Q: What does HSE06 hybrid DFT give for Cr(Cu) in cuprite (dicopper oxide) (on 1 of 16 sublattice sites) (remark: doubtful: it includes the strain energy of another functional's geometry)?
A: The ΔE_sub is -0.64 eV.

Task: estimate the DFT (PBEsol) result for Ge(Fe) (next to 8 Fe) in Fe11Si5 (Pm-3m) (on 1 of 22 sublattice sites).
Answer: ΔE_sub 0.11 eV

Q: What does DFT (PBEsol) give for Mn(Co) (next to 5 Si and 3 V) in VCo2Si3 (R3m) (on 1 of 8 sublattice sites)?
A: The ΔE_sub is 1.29 eV.

Task: estimate the r2SCAN+D3(BJ)-ATM result for Cu(Cd) in hexagonal cadmium(II) telluride (on 1 of 18 sublattice sites).
Answer: ΔE_sub 1.52 eV

Task: estimate the HSE06 hybrid DFT result for Re(Pt) (next to 12 Pt) in Pt7Cu (Fm-3m) (on 1 of 28 sublattice sites) (remark: doubtful).
Answer: ΔE_sub -1.47 eV

Task: estimate the WC result for Hf(Sc) in ScNiZn4 (Pmma) (on 1 of 4 sublattice sites) (remark: doubtful: it includes the strain energy of another functional's geometry).
Answer: ΔE_sub 0.35 eV

Task: estimate the r2SCAN meta-GGA result for Lu substituting for Y in YVO4 (I41/amd) (1 in 6).
Answer: ΔE_sub 0.32 eV

Task: estimate the DFT-LDA result for As(N) in Ga4Al2N3P3 (R3) (on 1 of 6 sublattice sites) (remark: doubtful: it includes the strain energy of another functional's geometry).
Answer: ΔE_sub 0.29 eV

Q: What does vdW-DF3-opt1 give for Zr(W) in WZnAl2 (I-4m2) (on 1 of 9 sublattice sites)?
A: The ΔE_sub is -0.58 eV.

Q: What does HSE06 hybrid DFT give for Ga(Al) in IrCuAl2 (Fm-3m) (on 1 of 16 sublattice sites)?
A: The ΔE_sub is 0.74 eV.

Q: What does r2SCAN meta-GGA give for Ag substituting for Pt in LaPt4Zn (F-43m) (1 in 16)?
A: The ΔE_sub is 0.94 eV.

Task: estimate the MACE-MPA-0 (machine-learned potential) result for B(Ga) (site 1 of 2) in ordered Ga0.25Al0.75As (Cm) (on 1 of 4 sublattice sites).
Answer: ΔE_sub 1.90 eV